Calculated properties

[r2SCAN + dilute-defect thermodynamics] Al3Y [P63/mmc, no. 194], 0.2 at.% Y-rich (remark: this method missed its lab check on diffusion in compounds; a lower path may exist): total effective activation energy (vacancy formation plus migration) for diffusion perpendicular to the c axis by Y vacancies at 300 °C = 7.70 eV, Q_eff for basal-plane diffusion via divacancies at 300 °C, E_f + Em = 7.19 eV, basal-plane apparent activation energy for diffusion by the Y interstitial mechanism at 300 °C, formation plus migration = 4.83 eV